Simulation summary

According to rev-vdW-DF2, a bilayer of HfSSe (Se-Hf-S from the bottom) on GaSe in AbbA BaC stacking (sites lettered from the bottom, anions in capitals, strained to a common lattice) (remark: not checked against measurements; sensitive to the choice of valence shells) has an interlayer spacing between the facing atomic planes of 3.226 Å.
At the LDA level, a bilayer of WSiGeN4 (N-Ge-N-W-N-Si-N from the bottom) on WSi2N4 in AbBcBbA BaAcAaB stacking (sites lettered from the bottom, anions in capitals, strained to a common lattice) (remark: not checked against measurements) shows an interlayer spacing between the facing atomic planes of 2.801 Å, an electrostatic potential step (vacuum above minus below) of 617.6 mV, an interlayer shear mode of rigid layers of 20.5 cm-1 and an interlayer breathing mode of rigid layers of 26.4 cm-1.
According to rev-vdW-DF2, a parallel bilayer of GaSe-type AlSe on GaSe in AbbA BccB stacking (sites lettered from the bottom, anions in capitals, strained to a common lattice) (remark: not checked against measurements; sensitive to the choice of valence shells) has an interlayer spacing between the facing atomic planes of 3.246 Å.
At the LDA level, a bilayer of GaSe-type GaInTe2 (Te-In-Ga-Te from the bottom) on GaSe-type GaInTe2 (Te-Ga-In-Te from the bottom) in AbbA BccB stacking (sites lettered from the bottom, anions in capitals) (remark: not checked against measurements) shows an interlayer spacing between the facing atomic planes of 3.145 Å, an electrostatic potential step (vacuum above minus below) of -43.3 mV, an interlayer shear mode of rigid layers of 13.6 cm-1, an interlayer breathing mode of rigid layers of 22.5 cm-1 and a mean electrostatic potential at the upper layer's atoms minus the lower's of -46.7 mV.
According to r²SCAN+rVV10, a parallel bilayer of Bi2SeTe2 in AbCaB AbCaB stacking (sites lettered from the bottom, anions in capitals) has an interlayer spacing between the facing atomic planes of 3.280 Å, an interlayer shear mode of rigid layers of 8.5 cm-1 and an interlayer breathing mode of rigid layers of 17.4 cm-1.
At the rev-vdW-DF2 level, a bilayer of GaSe-type Ga2SSe (Se-Ga-Ga-S from the bottom) on GaSe in AbbA BaaB stacking (sites lettered from the bottom, anions in capitals, strained to a common lattice) (remark: not checked against measurements; sensitive to the choice of valence shells) shows an interlayer spacing between the facing atomic planes of 3.262 Å.
According to optB86b-vdW, an α-In2Se3-type In2S3 bilayer with AcBbA BcCaB stacking and the fourfold-coordinated cations of both layers next to the interface (under a vertical pressure of 1 GPa, sites lettered from the bottom, anions in capitals) (remark: not checked against measurements; a layer's own planes slip at some shifts, so it may keep its form only by symmetry) has an interlayer spacing between the facing atomic planes of 2.789 Å, an electrostatic potential step (vacuum above minus below) of 13.0 mV, an interlayer shear mode of rigid layers of 18.5 cm-1, an interlayer breathing mode of rigid layers of 32.0 cm-1 and a mean electrostatic potential at the upper layer's atoms minus the lower's of 13.0 mV.
According to LDA, a bilayer of WSSe (Se-W-S from the bottom) on WSSe (S-W-Se from the bottom) in AbA BcB stacking (at +4% biaxial strain, sites lettered from the bottom, anions in capitals) (remark: not checked against measurements) has an interlayer spacing between the facing atomic planes of 3.053 Å, an electrostatic potential step (vacuum above minus below) of -70.1 mV, an interlayer shear mode of rigid layers of 18.1 cm-1, an interlayer breathing mode of rigid layers of 27.9 cm-1, a splitting of the top two valence bands at K of 88 meV and a mean electrostatic potential at the upper layer's atoms minus the lower's of -68.9 mV.
At the LDA level, a bilayer of GaSe-type Ga2SeTe (Te-Ga-Ga-Se from the bottom) on ZrSe2 in AbC AbbA stacking (sites lettered from the bottom, anions in capitals, strained to a common lattice) (remark: not checked against measurements; rough, as the gap is nearly or fully closed) shows an interlayer spacing between the facing atomic planes of 3.008 Å, an electrostatic potential step (vacuum above minus below) of 150.9 mV, an interlayer shear mode of rigid layers of 17.6 cm-1 and an interlayer breathing mode of rigid layers of 31.4 cm-1.
According to optB86b-vdW, the SnSSe-on-SnSe2 bilayer, AbC AbC stacked, with the SnSSe layer ordered Se-Sn-S upward (sites lettered from the bottom, anions in capitals, strained to a common lattice) (remark: not checked against measurements; sensitive to the choice of valence shells) has an interlayer spacing between the facing atomic planes of 2.963 Å.
At the LDA level, a bilayer of α-In2Se3-type Al2Se3 (fourfold side up) on α-In2Se3-type Al2Se3 (fourfold side down) in AbBcA BaCcB stacking (sites lettered from the bottom, anions in capitals) (remark: not checked against measurements) shows an interlayer spacing between the facing atomic planes of 3.133 Å, an electrostatic potential step (vacuum above minus below) of 29.3 mV, an interlayer shear mode of rigid layers of 13.7 cm-1, an interlayer breathing mode of rigid layers of 25.6 cm-1 and a mean electrostatic potential at the upper layer's atoms minus the lower's of 25.6 mV.
According to LDA, a bilayer of ZrSSe (S-Zr-Se from the bottom) in AbC AcB stacking (sites lettered from the bottom, anions in capitals) (remark: not checked against measurements) has an interlayer spacing between the facing atomic planes of 2.898 Å, an electrostatic potential step (vacuum above minus below) of -26.7 mV, an interlayer shear mode of rigid layers of 14.1 cm-1 and an interlayer breathing mode of rigid layers of 36.1 cm-1.
At the r²SCAN+rVV10 level, CdI2-type bilayer ZnI2, parallel layers, stacking AbC BcA (sites lettered from the bottom, anions in capitals) shows an interlayer spacing between the facing atomic planes of 3.594 Å and an interlayer breathing mode of rigid layers of 23.4 cm-1.
According to LDA, a bilayer of GaSe-type In2SSe (S-In-In-Se from the bottom) on GaSe-type In2SSe (Se-In-In-S from the bottom) in AbbA BaaB stacking (sites lettered from the bottom, anions in capitals) (remark: not checked against measurements) has an interlayer spacing between the facing atomic planes of 2.836 Å, an interlayer shear mode of rigid layers of 14.8 cm-1 and an interlayer breathing mode of rigid layers of 27.2 cm-1.
According to r²SCAN+rVV10, a bilayer of GaSe-type GaInS2 (S-In-Ga-S from the bottom) on SnS2 in AbC AbbA stacking (sites lettered from the bottom, anions in capitals, strained to a common lattice) (remark: not checked against measurements) has an interlayer spacing between the facing atomic planes of 3.074 Å, an electrostatic potential step (vacuum above minus below) of 439.8 mV, an interlayer shear mode of rigid layers of 16.2 cm-1, an interlayer breathing mode of rigid layers of 29.0 cm-1 and an electron transfer from the lower layer to the upper of -0.30 ×10¹² cm⁻².